{"compound": "Ru(0001), with a quarter layer of O in hcp hollows (2×2)", "system": "Ru atom (in C7H9Ru; bonded to 5 C, and to O and 4 Ru of the surface) of the adsorbed product of the step Ru(EtCp)2 → Ru(EtCp)* + EtCp*, coverage 0.99 per nm²", "method": "r2SCAN ΔSCF on r2SCAN+rVV10 geometries", "remark": "its lab check passed, but had no case like this; the product may have lower forms; less sure for a transition metal in a compound", "Ru 3d5/2 BE (vs. E_F, one-point calibration to experiment) [eV]": 279.97, "Ru 3d5/2 CLS relative to the substrate component [eV]": -0.02, "Ru 3d5/2 core-level shift excluding final-state screening, relative to the same line of the substrate [eV]": -0.25, "final-state (screening) contribution to the Ru 3d5/2 binding energy shift from the substrate line [eV]": 0.23}
{"compound": "bare (110) face of RuAl", "system": "surface Ru atom (bonded to 6 Al and 4 Ru, and to F of the adsorbate; 0.1 Å above the adsorbate-free surface's top heavy atom) beside reacted SiMe3F (split into C2H6FSi (on Ru) and CH3 (on Ru)), θ = 1.00 nm⁻²", "method": "r2SCAN ΔSCF on r2SCAN+rVV10 geometries", "remark": "its lab check passed, but had no case like this; its calibration, in a metal, may not carry over; other products may be lower", "Ru 3d5/2 BE (vs. E_F, one-point calibration to experiment) [eV]": 278.72}